First-principles data

| Formula | Symmetry | Theory | Formation energy from the elements [eV atom⁻¹] |
|---|---|---|---|
| B6As | R-3m | r²SCAN+rVV10 | -0.21 |
| CaLu2(NO3)8 | #82 | HSE | -0.95 |